[DFT-HSE06] substitutional fluorine impurity (F_O) in amorphous InGaZnO4 prepared by melt quenching at 270 K/ps, Fermi level at the conduction band minimum, against ½F2 and ½O2 (remark: a learned potential made the glass; not checked against measurements; some of its traps are shallow in r2SCAN, and may ionise in a larger cell): standard deviation over sites of the formation energy (charge -1) = 0.49 eV
[DD-PBE0] substitutional N on the O site in amorphous In-Zn-O (In:Zn = 5:1), Fermi level at the conduction band minimum, against ½N2 and ½O2 (remark: a learned potential made the glass; not checked against measurements, and a related check on crystals missed): standard deviation over sites of the formation energy (charge -1) = 0.30 eV